DFT results

compound & system & theory & remark & result \\
\hline
surface reaction TiCl* + H* → Ti* + HCl* on the Al-terminated Al$_3$Ti(110) surface & - & harmonic transition-state theory on rev-vdW-DF2 & this method missed its lab check on barriers; a lower minimum lies just before the saddle & log10 of the forward reaction rate per site in s⁻¹ at unit coverages and 200 °C -10.7; log10 of the forward reaction rate per site in s⁻¹ at unit coverages and 300 °C -6.4; log10 of the forward reaction rate per site in s⁻¹ at unit coverages and 400 °C -3.4 \\
single interstitial K atom in a-SiOCN:H with 11% H & charge state +1, averaged over the lowest-energy site in each cell & r2SCAN meta-GGA & this method missed its lab check; the glass is a bond-switching model & separation of the potassium atom from its closest neighbor 2.68 Å \\
the gas-phase dissociative electron attachment e⁻ + TaCl(OH) → TaCl + OH⁻ & - & PBE0-D3(BJ)//ωB97X-D3(BJ) & not checked against measurements; includes a large, rough spin-orbit shift; a ground state's spin is unsure & thermochemical threshold at 0 K 4.13 eV \\
electron-impact ion-pair formation of Mo⁺ and F⁻ from gas-phase MoF & - & CCSD(T)//ωB97X-D3(BJ) & not checked against measurements & thermochemical threshold at 0 K 8.51 eV \\
amorphous ternary oxide containing indium and gallium in a mole ratio of 1 to 1 & O atom (bonded to 2 In and 1 Ga; 2.68 Å from the defect) at an O vacancy holding one H (charge -1; as H on metal; the missing O was bonded to 2 In and 1 Ga; nearest metals Ga at 1.7 Å, In at 2.3 Å, In at 2.4 Å, Ga at 3.1 Å and In at 3.2 Å) & r2SCAN meta-GGA & such values missed their lab check; a learned potential made the glass; metals trap two of the electrons, and in HSE06 such forms are almost never as stable as charge +1 & nuclear quadrupole coupling constant C_Q of ¹⁷O 5.00 MHz; asymmetry η$_Q$ of the quadrupole coupling tensor 0.55 \\
amorphous InGaZnO4 of low density (5.53 g/cm³) & Ga atom (bonded to 4 O at 1.82 to 1.86 Å), defect-free, quenched sample 6 & r2SCAN meta-GGA & such values missed their lab check; a learned potential made the glass & nuclear quadrupole coupling constant C_Q of ⁷¹Ga 11.2 MHz; asymmetry η$_Q$ of the quadrupole coupling tensor 0.73 \\
dissociation of gaseous Sc(OH)$_3$⁻ into Sc(OH)$_2$ and OH⁻ & - & ωB97M-V//ωB97X-D3(BJ) & not checked against measurements & dissociation energy at 0 K 3.85 eV \\
H$_{12}$Si$_{108}$ model of a-Si:H with 10% H & reaction Si-H + HF → Si-F + H2 of one molecule with one Si-H bond, at one 1.49 Å bond picked for a low transition state, with the attacked Si bonded to H at 1.49, H at 1.49, Si at 2.30 and Si at 2.30 Å, and the leaving H to Si at 1.49 Å, the 1st of 2 such, with the molecule beside it, before it reacts & r2SCAN+rVV10 & a learned potential made the glass & net charge on the attacked Si by Bader partitioning 1.43 e; QTAIM charge of the leaving H atom -0.65 e; net Bader charge on the reacting molecule's F -0.78 e; Bader charge on the transferred H atom 0.73 e \\
otherwise H-covered 4H-SiC(000-1) with bilayer steps & reaction H(g) + SiH3* → SiH2* + H2(g) (abstraction by a radical) at a surface Si atom at a step's edge, a neighbouring Si bears H, 2.62 nm² cell & r2SCAN+rVV10 & this method missed its lab check on barriers; no saddle was found & activation barrier from the start of the path 0.00 eV; maximum uphill energy along the full pathway through desorption, from any state to any later one 0.04 eV \\
unimolecular decomposition of gaseous Se(CF$_3$)⁻ to CF$_3$ and the atomic anion Se⁻ & - & ωB97M-V//ωB97X-D3(BJ) & not checked against measurements & dissociation energy at 0 K 3.60 eV \\
nitrided SiO2 on the polar faces of 4H-SiC & C atom (bonded to 4 Si at 1.78 to 1.88 Å; 3.5 Å from the defect's centre; 1.6 Å into the 4H-SiC from the interface at the Si face (0001) of 4H-SiC) at interstitial H (charge +1; 1.6 Å into the amorphous SiO2 from the interface at the Si face (0001) of 4H-SiC) in a stack & r2SCAN ΔSCF on HSE06 geometries & atoms' shifts narrowly missed their lab check; one small model of the interface & E$_B$(C 1s) − ⟨E$_B$⟩(C 1s inside defect-free 4H-SiC) 0.19 eV \\
decomposition of CH$_2$OH* to CH$_2$* + OH* on the Si-terminated (10-11) facet of hexagonal-phase MoSi$_2$ & - & optB88-vdW//rev-vdW-DF2 & the same calculation in rev-vdW-DF2 missed its lab check; the surface itself rearranges & forward activation barrier from the adsorbed reactant 0.73 eV \\
aqueous cleavage of the Si-O bond of Si(OH)-O at a corner of the cube Si8O12, whose other corners bear H (a cluster model of SiO2) by HF2⁻ & 3 additional explicit H₂O, etchant at 1 mol L⁻¹, associative reaction path & PBE0-D3(BJ)/SMD//B3LYP-D4 & this method missed its lab check; in ωB97M-V/SMD it lies below a neighboring minimum, so is no barrier from that side & ΔG‡(TS1) vs. separated reactants (Si–F formation, 25 °C) 28.5 kJ mol⁻¹ \\
an extra Si atom in amorphous Ta75Si25 & relaxed from the largest voids, mean over sites & PBEsol on r2SCAN geometries & the same calculation in r2SCAN missed its lab check; a learned potential made the glass; single hops understate the barrier to diffusion & single-hop diffusion barrier, easiest hop 0.96 eV; E$_{sol}$ at the saddle point of the easiest hop, referenced to bulk Si 0.81 eV \\
P-doped 3C-SiC (F-43m) with 3.7% of the C sites substituted (1.8×10²¹ cm⁻³) & neutral dopants in a periodic supercell, undoped r2SCAN lattice parameters & r2SCAN meta-GGA & the same calculation in HSE06 missed its lab check & relative shift in the optical (conductivity) effective mass caused by the spin–orbit interaction (undoped host, rigid-band model, matched electron concentration) 0.0 % \\
Zn(C$_2$H$_5$)* → Zn* + C$_2$H$_5$* on Ru(0001) & - & harmonic transition-state theory on RPBE//rev-vdW-DF2 & - & log10(k$_f$/s⁻¹) at 200 °C 4.4; log10(k$_f$/s⁻¹) at 300 °C 5.7; log10(k$_f$/s⁻¹) at 400 °C 6.6; log10(k$_{rev}$/s⁻¹) at 300 °C, per site at unit coverages 8.0 \\